Sr3Ni6Sb4As2 in Immm
functional: r2SCAN
volume: 20 Å³ per atom

Bi14Te13Se8 in R-3
functional: r2SCAN+rVV10
volume: 33 Å³ per atom